Within DD-PBE0 on HSE06 geometries, Cr on In's site in bixbyite In2O3 (space group Ia-3) (charge 0, spin 3/2, on the In site with 6 O at a mean 2.18 Å, about S6 symmetry) is found to have a total spin-up minus spin-down population of the Cr atoms of 2.91 electrons, a total spin-up minus spin-down population of the In atoms of 0.04 electrons and a total spin-up minus spin-down population of the O atoms of 0.05 electrons.